## K3Eu(BO3)2 [Pnnm]
DFT-r2SCAN results
magnetic moment: 0.50 μB per atom

## strontium nickel tungstate [C2/m]
r2SCAN+U results
magnetic moment: 0.00 μB per atom

## NaPbCuF<sub>6</sub> [P312]
DFT-r2SCAN results
magnetic moment: 0.00 μB per atom

## CsCoPdF<sub>6</sub> [Imma]
r2SCAN+U results
magnetic moment: 0.00 μB per atom

## Sr3YbIrO6 [R-3c]
DFT-r2SCAN results
magnetic moment: 0.00 μB per atom

## BaSr<sub>2</sub>Np<sub>3</sub>N<sub>8</sub> [R3m]
DFT-r2SCAN results
magnetic moment: 0.07 μB per atom

## Ag<sub>6</sub>ReBr<sub>12</sub> [R-3]
r2SCAN+rVV10 results
magnetic moment: 0.06 μB per atom

## K2LiZnF6 [Fm-3m]
DFT-r2SCAN results
magnetic moment: 0.10 μB per atom